When the Pd(100) surface carrying 9.9 adsorbed chlorine atoms per nm², with no termination before adsorption (periodic surface cell, 1.21 nm² in area) is calculated with r2SCAN+rVV10 (remark: from a provisional projection; its electronic state is in doubt; r2SCAN+rVV10's magnetism here may be an artefact), the initial-state average ICOHP of the back bonds to Pd left unbroken, for surface Pd that gains 2 added Cl neighbors is -0.94 eV and the ⟨ICOHP⟩ of intact Pd–Pd backbonds, after modification, surface Pd with 2 added Cl is -0.81 eV.